Calculated properties

At the r2SCAN meta-GGA level, an O atom (neighbours Zn at 1.98 Å (which has 4 O), Ga at 2.05 Å (4 O), In at 2.12 Å (6 O), Zn at 2.13 Å (5 O); 2.41 Å from the defect) at interstitial H (charge -1; as H on metal; nearest metals Ga at 1.6 Å, In at 1.9 Å, Zn at 2.7 Å, Zn at 3.0 Å and Ga at 3.2 Å) in amorphous multicomponent oxide with In, Ga and Zn cations in a mole ratio of 2:1:3 (remark: not checked against measurements; a learned potential made the glass; usually not the lowest form at this charge; without the cell's charged background, about 0.2 eV higher per unit of positive charge; with the core hole its sign may differ) shows an initial-state O 1s binding-energy shift (relative to its element's mean in the defect-free film) of -0.66 eV and an initial-state O 1s binding-energy shift (relative to the same atom without the defect) of -0.97 eV. At the HSE06-D3(BJ)//r2SCAN+rVV10 level, the etch step (*N)SiF3 + HF(g) + H2O(g) → *NH + H2O(g) + SiF4(g) (HF breaking the last Si-N back bond, with H2O as the proton's relay; once the site has reacted with 2 HF; the site also has a dative bond to *NH2) on NH<sub>2</sub>/NH-terminated β-Si<sub>3</sub>N<sub>4</sub>(10-10) (4.5 NH<sub>2</sub>/nm², 4.5 NH/nm²) (A<sub>cell</sub> = 1.32 nm²) (remark: r2SCAN+rVV10 missed its lab check on barriers) shows an activation barrier (from the adsorbed state) of 1.19 eV, a transition-state energy (relative to the separated reactants) of -0.25 eV, a reverse barrier (from the adsorbed products) of 1.50 eV and an overall barrier (largest rise from any state to a later one, desorption included) of 1.51 eV. According to rev-vdW-DF2, the reaction Ru(acac)2(CO)2* + H* → Ru(acac)(CO)2* + Hacac* on Ru(10-15) (Hacac: acetylacetone (enol), acac: acetylacetonate) (remark: this method missed its lab check; a lower path, on which other bonds change too, may exist; the barrier may be far too high, as the path may not begin at the reactant's lowest pose; only an estimate, as no saddle converged) has an activation barrier from the separately adsorbed reactants of 0.75 eV. At the rev-vdW-DF2 level, the dissociation of adsorbed CH<sub>3</sub>CH<sub>2</sub>CHC into adsorbed CH<sub>3</sub>CHCHC and H on Mo/Si-terminated tetragonal MoSi<sub>2</sub>(110) shows a C-H distance in the transition state (breaking bond) of 1.59 Å, a magnitude of the transition state's imaginary frequency (rigid slab) of 764 cm-1, a net Bader charge on the adsorbate in the transition state of -1.85 e and a zero-point correction to the forward barrier of -0.13 eV. At the PBEsol on HSE06 geometries level, F on O's site next to Nb on Zr's site in monoclinic ZrO2 [P21/c] (charge +1, spin 1/2, on the O site with 3 Zr at a mean 2.09 Å, about C1 symmetry, nucleus: Zr with 7 O at 2.05 to 2.29 Å, 3.37 Å from the atom with the most spin) (remark: hardly checked against measurements for such a metal; the isotropic part is numerically unsure by about 3 MHz; the isotropic part lacks core polarization) shows an isotropic ⁹¹Zr hyperfine coupling a of -8.65 MHz. According to transition-state theory on r2SCAN+rVV10, the reaction Si-CH3 + H2S → Si-SH + CH4 of one molecule with one Si-CH3 bond in porous methylated silica glass (SiCOH) containing two CH3 groups per three Si (modeled by Si<sub>27</sub>C<sub>18</sub>O<sub>45</sub>H<sub>54</sub>) (one bond chosen as representative, 1.84 Å long, coordination 3 O + 1 C at the attacked Si and 3 H + 1 Si at the leaving C, angles to the bond at that C 110°, 111°, 111°) (remark: not checked against measurements; the glass is a bond-switching model; no tunnelling or back reaction) has a log10 of the prefactor in s⁻¹ (including the zero-point term, 900 °C) of 11.4. According to r2SCAN+rVV10, a single Ni adatom at a B step (with a triangular microfacet) of Au(111) (remark: the adatom is metastable, as it's lower once it enters or rearranges the surface) has a distance to the nearest Au atom (at the step's foot) of 2.45 Å, a Bader charge (at the step's foot) of 0.43 e and a magnitude of its Hirshfeld spin moment (at the step's foot) of 1.01 μB. At the DFT-LDA level, non-polar orthorhombic (Pbcn) HfO2 with Ti on 6.25% of the cation sites (clamped to the polar phase's (001) plane at 0% biaxial strain, in its own lowest orientation, one quasi-random Hf30Ti2O64 cell) (remark: not checked against measurements) shows a shortest edge of the pseudocubic cell of 4.958 Å, a middle edge of the pseudocubic cell of 5.170 Å and a longest edge of the pseudocubic cell of 5.540 Å. At the RPBE on rescaled r2SCAN geometries level, an isolated 0.66 nm thick (112) slab of NbP [I4<sub>1</sub>md, no. 109] (asymmetric slab of 6 atomic layers, ordered Cl adlayer of 3.4 atoms/nm² on the Nb-terminated top surface, T = 300 K, transport along [11-1]) (remark: not checked against measurements; functionals differ widely on its moments) shows a ballistic conductance per width (Fermi level shifted by -0.2 eV) of 1.84 G₀/nm, a ballistic conductance per width (Fermi level shifted by -0.1 eV) of 1.84 G₀/nm, a ballistic conductance per width (Fermi level shifted by +0.1 eV) of 2.14 G₀/nm and a ballistic conductance per width (Fermi level shifted by +0.2 eV) of 1.99 G₀/nm. At the TASK level, interstitial H near the β-Ga<sub>2</sub>O<sub>3</sub>(-201)/a-Al<sub>2</sub>O<sub>3</sub> interface (4.7 Å inside a-Al<sub>2</sub>O<sub>3</sub> from interface 1, coordinated by 1 O (q = +1) or 2 Al (q = -1)) (remark: one site in one model; shallow levels aren't counted; its depth differs with its charge) shows a stable charge across the gap of β-Ga2O3 of 1 e. At the r2SCAN+rVV10 level, an unsupported (001) nanosheet comprising 6 cationic layers of orthorhombic Pca21-Hf<sub>0.5</sub>Zr<sub>0.5</sub>O<sub>2</sub> (polar axis c, Hf and Zr in alternate planes, 1×2 cell, with 2 × (OH⁻ added on the positive face and H⁺ added on the negative face), doped with 1 N for O and 1 F for O per 53 Å² cell, dopants in the outermost cation layer at the polarization's negative face) (remark: not checked against measurements) shows a shortest distance from F to N of 4.58 Å and a mean change in the bond vectors far from the dopants of 0.00 Å. According to r2SCAN meta-GGA, a Zn atom (bonded to 3 O; to 4 O without the defect; 2.33 Å from the defect) at an O vacancy (charge +2; the missing O was bonded to 2 Ga and 1 Zn; nearest metals Ga at 1.9 Å, Zn at 2.3 Å, Ga at 2.6 Å, Zn at 3.2 Å and Zn at 3.2 Å) in amorphous In-Ga-Zn oxide (In:Ga:Zn = 1:2:1) (remark: such values missed their lab check; a learned potential made the glass) has a quadrupole coupling C_Q of ⁶⁷Zn of 51.8 MHz and a field-gradient asymmetry η of 0.36. At the PBE0-D3(BJ) on r2SCAN+rVV10 geometries level, the reaction Ta-O + CH3OH → Ta-OCH3 + H-O of one molecule with one Ta-O bond in amorphous Ta2O5 (at one 1.84 Å bond picked as typical, with the attacked Ta bonded to 6 O, and the leaving O to 2 Ta at an angle of 145° to the bond) (remark: not checked against measurements; a learned potential made the glass; other bonds change too; the search is unsure in glasses with a metal; includes a lasting rearrangement of the glass) shows an energy of the molecule beside the bond before it reacts (relative to the free gas and the empty glass) of 0.67 eV. At the transition-state theory on RPBE//r2SCAN+rVV10 level, the etch step (*Si)2(*SiI)SiI + Br(g) → (*Si)2SiIBr + *SiI• (Br• breaking the Si-Si dimer bond) on silicon (100)-(2×1) with a single iodine on each dimer atom (1.18 nm² slab cell) (remark: r2SCAN+rVV10 missed its lab check on barriers; includes the strain of a crowded layer; semilocal DFT tends to lower or remove radicals' barriers; without the halogen atom's spin-orbit coupling) shows a log10 of the rate of crossing the barrier in s⁻¹ (from the gas at 1 Torr, per free site, 250 °C) of -6.7 and a log10 of the rate of crossing the barrier in s⁻¹ (from the gas at 1 Torr, per free site, 600 °C) of -2.6. According to DD-PBE0 on HSE06 geometries, Zn on Al's site next to a vacancy of Al in wurtzite AlN [P63mc] (charge 0, spin 1, about Cs symmetry, nucleus: Al with 4 N at 1.85 to 1.90 Å, 4.66 Å from the atom with the most spin, mean of 2 alike) (remark: the ground state is unsure; may be spin-contaminated) has a quadrupole coupling eQVzz/h of ²⁷Al of 3.08 MHz and a net spin on the atom (in its Voronoi cell) of -0.004 electrons. At the ωB97M-V/SMD//B3LYP-D4 with no outer waters level, [Mo(C<sub>2</sub>H<sub>4</sub>NO<sub>2</sub>)(H<sub>2</sub>O)<sub>4</sub>]2+ (solvent: water) (octahedral, quartet, ligand bound by 1 amine N and 1 carboxyl O; ligand, in any protonation state: glycinate) shows a HOMO energy of -9.096 eV, a LUMO energy (may be a diffuse state) of 0.313 eV, a continuum solvation energy of -1033.6 kJ/mol and a dipole moment (about the center of mass) of 20.92 D. At the harmonic transition-state theory on r2SCAN+rVV10//rev-vdW-DF2 level, SiH<sub>2</sub>Cl<sub>2</sub>(ad) → SiHCl<sub>2</sub>(ad) + H(ad) on Ni/Si-terminated NiSi(111) precovered with PF<sub>3</sub> at 2.6 × 10¹⁴ cm⁻² (slab cell with a surface area of 1.16 nm²) (remark: the same calculation in rev-vdW-DF2 missed its lab check on clean surfaces' barriers; the barrier may be too high, as the path starts above the reactants' lowest state; the layer rearranges into a higher form than its reference, and a lower one may exist) shows a log10 of the forward rate constant in s⁻¹ (200 °C) of 5.9, a log10 of the forward rate constant in s⁻¹ (300 °C) of 7.0, a log10 of the forward rate constant in s⁻¹ (400 °C) of 7.7, a log10 of the backward rate constant in s⁻¹ (300 °C, per site at unit coverages) of -5.7 and a log10 of the reaction probability per collision from the gas (300 °C, if the layer doesn't block it) of -5.8. At the r2SCAN+rVV10 level, the band of the bend of OH bonded to Si (mixed with the Si-O stretch of OH bonded to Si; the lower in wavenumber of 2 such; 2 modes per cell) at the reacting site after the step O-H* + SiMe3Cl → O-SiMe3* + HCl on a-SiO<sub>2</sub> surface at a coverage of 4.1 OH/nm² (1.5 nm² per periodic cell) (remark: not checked against measurements; one small patch, and a learned potential made the glass; the product may have lower forms) shows an infrared intensity (per cell, field normal to the surface) of 56 km/mol. According to r2SCAN meta-GGA, Rh migration by the interstitial mechanism in WC [P-6m2] has a Bader charge of Rh (in the lowest state) of -0.59 e, a magnetic moment of Rh (in the lowest state) of 0 μB, a relaxation volume (in the lowest state) of 21.7 Å³, a shortest Rh-C distance (in the lowest state) of 1.90 Å and a shortest Rh-W distance (in the lowest state) of 2.33 Å. According to HSE06 hybrid DFT, calcium incorporated on the tin sublattice (Ca<sub>Sn</sub>) in tetragonal rutile SnO<sub>2</sub> (charge 0, spin 1, about C2v symmetry, nucleus: Sn with 6 O at 1.96 to 2.14 Å, 2.14 Å from the atom with the most spin, mean of 2 alike) has a net spin on the atom (in its Voronoi cell) of -0.006 electrons, a net s spin on the atom (in its PAW sphere) of -0.003 electrons, a net p spin on the atom (in its PAW sphere) of -0.007 electrons, a net d spin on the atom (in its PAW sphere) of -0.003 electrons and a net f spin on the atom (in its PAW sphere) of 0.001 electrons. According to PBEsol on HSE06 geometries, a Si dangling bond (backed by three N) (charge +1; 0.6 Å into the amorphous Si3N4 from the interface at the N face (000-1) of GaN; nearest its centre are Si at 0.0 Å, N at 1.7 Å and N at 1.8 Å) in a stack of Si3N4 on the polar faces of GaN (remark: atoms' shifts narrowly missed their lab check; one small model of the interface) has an initial-state N 1s binding-energy shift caused by the defect (one atom 3.2 Å from the defect's centre, the lower in value of 2 sorts there) of 0.35 eV, an initial-state N 1s binding-energy shift caused by the defect (one atom 3.2 Å from the defect's centre, the higher in value of 2 sorts there) of 0.42 eV and an initial-state N 1s binding-energy shift caused by the defect (one atom 3.4 Å from the defect's centre) of 0.23 eV. At the rev-vdW-DF2 level, atomic I on mixed-terminated (Al/Ir) IrAl(110) pre-dosed with 4.9 I per nm² (slab cell with a surface area of 1.02 nm²) shows a net Bader charge on the adsorbate of -0.38 e, a work function change on adsorption of 0.18 eV and a highest harmonic wavenumber of the adsorbate of 117 cm-1. At the r2SCAN on HSE06 geometries level, the tungsten–silicon complex (W<sub>Hf</sub>–Si<sub>Hf</sub>) in monoclinic HfO<sub>2</sub> [P2<sub>1</sub>/c, no. 14] (charge 0, spin 1, about C1 symmetry, nucleus: O with 1 W at 2.05 Å and 2 Hf at 2.07 to 2.13 Å, 2.05 Å from the atom with the most spin) (remark: in a test radical the isotropic part was over 25% off the all-electron value) shows an isotropic ¹⁷O hyperfine coupling a of -1.29 MHz and an axial ¹⁷O hyperfine coupling b (A∥ = a + 2b) of 1.88 MHz. According to r2SCAN meta-GGA, GaAlAs2 (P-4m2) with S on 1.56% of the As sites (3.4×10²⁰ cm⁻³) (ordered alloy, periodic array of neutral dopants, at the undoped r2SCAN lattice, no spin-orbit coupling) (remark: not checked against measurements) has a number of free electrons per dopant of 1. According to rev-vdW-DF2, the reaction NiCpN* → NiN* + (Cp)* on Al-terminated Ni2Al3(10-11) (remark: this method puts whole depositions too far uphill) has a reaction energy (each species adsorbed separately) of 0.68 eV. At the HSE06 on r2SCAN geometries level, an O atom (bonded to 1 In and 3 Zn; 2.86 Å from the defect) at an O vacancy holding one H (charge -1; as H on metal; the missing O was bonded to 1 Ga and 3 Zn; nearest metals Zn at 1.6 Å, Zn at 1.8 Å, Ga at 1.9 Å, Zn at 2.0 Å and In at 3.4 Å) in am-InGaZnO<sub>4</sub> (remark: such values missed their lab check; a learned potential made the glass; metals trap two of the electrons, and in HSE06 such forms are almost never as stable as charge +1) shows a quadrupole coupling C_Q of ¹⁷O of -1.95 MHz. At the r2SCAN meta-GGA level, a Ga atom (bonded to 4 O at 1.82 to 1.90 Å) (the 2nd highest in coupling of 3 such) in amorphous In-Ga-O with In:Ga = 1:5 (quenched sample no. 8, free of defects) (remark: such values missed their lab check; a learned potential made the glass) shows a quadrupole coupling C_Q of ⁷¹Ga of 19.9 MHz and a field-gradient asymmetry η of 0.39. According to DFT (PBEsol), perovskite-type SrZrO<sub>3</sub> in which scandium replaces 1 of the zirconium atoms and fluorine replaces 1 of the oxygen atoms in 8 formula units (lowest-energy configuration found, zero stress, space group P1, pseudocubic axes with a ≤ b ≤ c) (remark: the same calculation in r2SCAN+rVV10 missed its lab check; the cell is polar, so this may be a frozen ferroelectric's response) has a soft-mode frequency along a of 214 cm-1, a soft-mode frequency along b of 118 cm-1, a soft-mode frequency along c of 210 cm-1, a soft-mode share of the ionic permittivity along a of 0.20, a soft-mode share of the ionic permittivity along b of 0.14 and a soft-mode share of the ionic permittivity along c of 0.14. According to HSE06 hybrid DFT, antimony incorporated on the gallium sublattice (Sb<sub>Ga</sub>) in beta-Ga<sub>2</sub>O<sub>3</sub> (Ga site surrounded by 6 O atoms averaging 2.00 Å away, m<sub>tot</sub>(q = +1) = 1 μB, m<sub>tot</sub>(q = 0) = 0 μB) (remark: one charge is never the lowest (negative U)) has a mass-weighted displacement ΔQ between the charge states (+1/0) of 2.25 amu^½ Å and a largest displacement of an atom between the charge states (+1/0) of 0.21 Å. At the r2SCAN meta-GGA level, Pb-doped InP (F-43m, 3.1×10²⁰ cm⁻³, 1.56% of In sites substituted) (periodic impurity array (q = 0), undoped r2SCAN+rVV10 latt. params., w/o SOC) (remark: not checked against measurements) shows a band velocity relative to the undoped band's (corrected for the array's band folding, conduction band, at the level that one electron per dopant would reach) of 0.99, a spectral weight kept by the unfolded band (conduction band, at the level that one electron per dopant would reach) of 89 %, a share of the band on Pb (conduction band, at the level that one electron per dopant would reach) of 0.4 % and a share of the band on the replaced atom before doping (conduction band, at the level that one electron per dopant would reach) of 0.9 %. According to r2SCAN+rVV10, MoS<sub>2</sub> [P6<sub>3</sub>/mmc, no. 194] (2H, uniaxial tensile stress along [10-10]) has a true tensile stress (at 1% tensile strain) of 2.09 GPa, a true tensile stress (at 2.5% tensile strain) of 5.03 GPa, a true tensile stress (at 5% tensile strain) of 9.40 GPa, a true tensile stress (at 7.5% tensile strain) of 13.2 GPa, a true tensile stress (at 10% tensile strain) of 16.4 GPa and a true tensile stress (at 12.5% tensile strain) of 19.1 GPa. According to r2SCAN meta-GGA, a CuInP2S6-type monolayer of CuAlP2Se6 (relaxed from a polar start, dipole pointing up) (remark: not checked against measurements; another form is lower than the polar one) has a valence band maximum relative to the vacuum above of -5.555 eV and a conduction band minimum relative to the vacuum above of -3.819 eV.